We ran r²SCAN+rVV10 on PdSiS$_{3}$ (C2/m) (T = 600 K) and found that its 50% thermal conductivity accumulation frequency is 77 cm^-1 and its 90% thermal conductivity accumulation frequency is 194 cm^-1.
When Tb$_{2}$CuGe$_{4}$O$_{12}$ (P$\bar{1}$) (T = 600 K) is calculated with r2SCAN, the 50% thermal conductivity accumulation frequency is 50 cm^-1 and the 90% thermal conductivity accumulation frequency is 223 cm^-1.
We ran r²SCAN+rVV10 on GaGeSb (P$\bar{3}$m1) (T = 600 K) and found that its 50% thermal conductivity accumulation frequency is 43 cm^-1 and its 90% thermal conductivity accumulation frequency is 96 cm^-1.
We ran r2SCAN on PrBi2O4Cl (P4/mmm) (at 300 K) and found that its 50% thermal conductivity accumulation frequency is 60 cm^-1 and its 90% thermal conductivity accumulation frequency is 285 cm^-1.
When Lu$_{2}$ZrO$_{5}$ (Cmcm) (T = 600 K) is calculated with r2SCAN, the 50% thermal conductivity accumulation frequency is 55 cm^-1 and the 90% thermal conductivity accumulation frequency is 194 cm^-1.
We ran r²SCAN+rVV10 on CdInPSe (R3m) (at 300 K) and found that its 50% thermal conductivity accumulation frequency is 33 cm^-1 and its 90% thermal conductivity accumulation frequency is 80 cm^-1.
We ran r2SCAN on AlB2-type niobium diboride (T = 600 K) and found that its 50% thermal conductivity accumulation frequency is 151 cm^-1 and its 90% thermal conductivity accumulation frequency is 470 cm^-1.
When W$_{3}$MoS$_{8}$ (P$\bar{6}$m2) (T = 300 K) is calculated with r²SCAN+rVV10, the 50% thermal conductivity accumulation frequency is 109 cm^-1 and the 90% thermal conductivity accumulation frequency is 149 cm^-1.